First-principles data

[PBEsol+DMFT] Cu5NiCo4 [#156]: largest screened d-shell local moment in the paramagnetic phase = 0.963 μ_B, largest instantaneous d-electron local moment = 1.648 μ_B, quasiparticle mass enhancement 1/Z = 2.360
[PBEsol+DMFT] VPt2S3Se3 [Cm], on the lattice of SnPt2S3Se3: largest screened d-shell local moment in the paramagnetic phase = 1.952 μ_B, largest instantaneous d-electron local moment = 2.485 μ_B, quasiparticle mass enhancement 1/Z = 2.895
[PBEsol+DMFT] IrNiCu2Ag3 [Cm]: largest screened d-shell local moment in the paramagnetic phase = 0.415 μ_B, largest instantaneous d-electron local moment = 1.003 μ_B, quasiparticle mass enhancement 1/Z = 1.444
[PBEsol+DMFT] TaMo3Se6Te2 [Cm], -2% uniaxial strain along [100]: largest screened d-shell local moment in the paramagnetic phase = 0.208 μ_B, largest instantaneous d-electron local moment = 1.778 μ_B, quasiparticle mass enhancement 1/Z = 1.077
[PBEsol+DMFT] AlCoGe [#119]: largest screened d-shell local moment in the paramagnetic phase = 0.136 μ_B, largest instantaneous d-electron local moment = 1.311 μ_B, quasiparticle mass enhancement 1/Z = 1.244
[PBEsol+DMFT] Al2CoIr [#123]: largest screened d-shell local moment in the paramagnetic phase = 0.223 μ_B, largest instantaneous d-electron local moment = 1.337 μ_B, quasiparticle mass enhancement 1/Z = 1.443
[PBEsol+DMFT] NbW3Se7Te [P3m1]: largest screened d-shell local moment in the paramagnetic phase = 0.302 μ_B, largest instantaneous d-electron local moment = 1.736 μ_B, quasiparticle mass enhancement 1/Z = 1.142
[PBEsol+DMFT] PdMn [#123] (remark: not the ground state): largest screened d-shell local moment in the paramagnetic phase = 3.932 μ_B, largest instantaneous d-electron local moment = 4.018 μ_B
[PBEsol+DMFT] Hf2TaNiSi4 [Pmm2]: largest screened d-shell local moment in the paramagnetic phase = 0.033 μ_B, largest instantaneous d-electron local moment = 0.965 μ_B, quasiparticle mass enhancement 1/Z = 1.017
[PBEsol+DMFT] CuMn4Hf5 [#123]: largest screened d-shell local moment in the paramagnetic phase = 0.814 μ_B, largest instantaneous d-electron local moment = 2.050 μ_B, quasiparticle mass enhancement 1/Z = 1.483
[PBEsol+DMFT] Ag2FeCuP2O8 [P-4], on the lattice of Ag2FeCuAs2O8: largest screened d-shell local moment in the paramagnetic phase = 3.828 μ_B, largest instantaneous d-electron local moment = 3.855 μ_B
[PBEsol+DMFT] Co3FeB4 [#6], -2.25% strain applied along the [010] axis: largest screened d-shell local moment in the paramagnetic phase = 0.580 μ_B, largest instantaneous d-electron local moment = 1.775 μ_B, quasiparticle mass enhancement 1/Z = 1.632
[PBEsol+DMFT] ordered MnSe0.5Te0.5 [#59], under biaxial strain of +1% in the (001) plane (remark: not the ground state): largest screened d-shell local moment in the paramagnetic phase = 4.431 μ_B, largest instantaneous d-electron local moment = 4.476 μ_B
[PBEsol+DMFT] FeB2 [R-3m]: largest screened d-shell local moment in the paramagnetic phase = 0.275 μ_B, largest instantaneous d-electron local moment = 1.701 μ_B, quasiparticle mass enhancement 1/Z = 1.356
[PBEsol+DMFT] RhLi2Na2O4 [#12]: largest screened d-shell local moment in the paramagnetic phase = 0.773 μ_B, largest instantaneous d-electron local moment = 1.400 μ_B
[PBEsol+DMFT] V2CSb [P63/mmc]: largest screened d-shell local moment in the paramagnetic phase = 0.267 μ_B, largest instantaneous d-electron local moment = 1.828 μ_B, quasiparticle mass enhancement 1/Z = 1.281